At the PBEsol on HSE06 geometries level, Mg on Ti's site next to interstitial H in rutile TiO2 (space group P42/mnm) (charge 0, spin 1/2, about C1 symmetry, nucleus: H with 1 O at 0.98 Å and 1 Ti at 2.37 Å, part of the defect, 3.3 Å from the atom with the most spin) (remark: this charge is never the stable one) shows an isotropic ¹H HFCC a_iso of 0.53 MHz, a ¹H anisotropic hyperfine constant b (A∥ = a + 2b) of 1.22 MHz and a Voronoi spin population of the atom of 0.000 electrons. According to DD-PBE0 on HSE06 geometries, Hf on Al's site next to interstitial H in alpha-Al2O3 (space group R-3c) (charge +1, spin 1/2, about C1 symmetry, nucleus: H with 2 O at 1.78 to 2.03 Å, 1 Hf at 1.92 Å and 1 Al at 1.93 Å, part of the defect and with the most spin) (remark: this charge is never the stable one) has an isotropic ¹H HFCC a_iso of 1214 MHz, a ¹H anisotropic hyperfine constant b (A∥ = a + 2b) of 13.1 MHz and a Voronoi spin population of the atom of 0.593 electrons. According to DD-PBE0 on HSE06 geometries, Be on Al's site next to interstitial H in wurtzite AlN (space group P63mc) (charge -1, spin 1/2, about Cs symmetry, nucleus: H with 3 Al at 1.94 to 2.05 Å and 3 N at 2.01 to 2.14 Å, part of the defect and with the most spin) (remark: this charge is never the stable one) has an isotropic ¹H HFCC a_iso of 1102 MHz, a ¹H anisotropic hyperfine constant b (A∥ = a + 2b) of 1.80 MHz and a Voronoi spin population of the atom of 0.526 electrons. According to r2SCAN on HSE06 geometries, a Ti(Hf)-H(i) pair in HfO4Zr (space group Pc, #7) (polar orthorhombic phase, Hf and Zr in alternate (001) planes, charge -2, spin 1/2, about C1 symmetry, nucleus: H with 1 Zr at 1.96 Å, 1 Hf at 1.98 Å and 2 O at 2.13 to 2.15 Å, part of the defect, 2.59 Å from the atom with the most spin) has an isotropic ¹H HFCC a_iso of -2.23 MHz, a ¹H anisotropic hyperfine constant b (A∥ = a + 2b) of 4.84 MHz and a Voronoi spin population of the atom of 0.007 electrons. At the PBEsol on HSE06 geometries level, a La(Zr)-H(i) pair in zircon-type O4SiZr (charge +2, spin 1, about C1 symmetry, nucleus: H with 1 O at 0.99 Å and 1 La at 2.67 Å, part of the defect, 6.53 Å from the atom with the most spin) (remark: the defect's images may have set the spin's place) shows an isotropic ¹H HFCC a_iso of -0.06 MHz, a ¹H anisotropic hyperfine constant b (A∥ = a + 2b) of 0.18 MHz and a Voronoi spin population of the atom of 0.000 electrons. According to PBEsol on HSE06 geometries, a Li(Ga)-H(i) pair in GaN (charge +1, spin 1, about Cs symmetry, nucleus: H with 1 N at 1.02 Å, part of the defect, 2.79 Å from the atom with the most spin) has an isotropic ¹H HFCC a_iso of -0.34 MHz, a ¹H anisotropic hyperfine constant b (A∥ = a + 2b) of 0.92 MHz and a Voronoi spin population of the atom of 0.002 electrons. At the r2SCAN on HSE06 geometries level, an Y(Zr)-H(i) pair in monoclinic O2Zr (charge +1, spin 1/2, about C1 symmetry, nucleus: H with 1 O at 0.98 Å and 1 Zr at 2.35 Å, part of the defect, 2.93 Å from the atom with the most spin) (remark: a lower, rearranged state exists) shows an isotropic ¹H HFCC a_iso of -0.46 MHz, a ¹H anisotropic hyperfine constant b (A∥ = a + 2b) of 1.77 MHz and a Voronoi spin population of the atom of 0.000 electrons. At the hybrid DFT (HSE06) level, a Si(Ga)-H(i) pair in GaP (charge +1, spin 1/2, about C3v symmetry, nucleus: H with 1 P at 1.62 Å and 1 Si at 1.63 Å, part of the defect, 1.62 Å from the atom with the most spin) (remark: this charge is never the stable one) shows an isotropic ¹H HFCC a_iso of -73.0 MHz, a ¹H anisotropic hyperfine constant b (A∥ = a + 2b) of 27.5 MHz, a Voronoi spin population of the atom of 0.148 electrons, a spin-up minus spin-down s occupation in the atom's PAW sphere of -0.017 electrons and a p-projected spin magnetization within the atom's PAW sphere of 0.016 electrons.